r²SCAN gives AuSi (space group Immm) a wavenumber of the lowest-lying optical phonon at the Brillouin zone centre (negative if imaginary) of 44.64 cm-1.

HSE gives Y4NS3 (space group Cmmm) an E_f of -2.08 eV/atom.

PET-MAD-S 1.6 (machine-learned potential) predicts that ordered Mg0.5Hg0.5Te (space group P3m1) (pressurized to 4 GPa) has an atomic volume of 31.8 Å³/atom.

r²SCAN predicts that LiAg4H5 (space group I4/m) has a DOS near E_F (about ±0.2 eV) of 0.017 states/eV per atom.